First-principles data

crystal & space group & functional & volume [Å³/atom] \\
\hline
AlNbCN & P-6m2 & vdW-DF3-opt2 & 10.0 \\